DFT results

trigonal Zn2SeTe (space group P3m1) / GGA-PBE / effective mass of electrons: 0.08 m_e
MgZnNBr (space group R3m), at 1.5 GPa / PBE+D3(BJ) / effective mass of electrons: 0.16 m_e
trigonal MgZnSSe (space group P3m1) / r²SCAN / effective mass of electrons: 0.21 m_e
trigonal Cs4Au6S5 (space group P31m), at 0.5 GPa / r²SCAN / effective mass of electrons: 0.68 m_e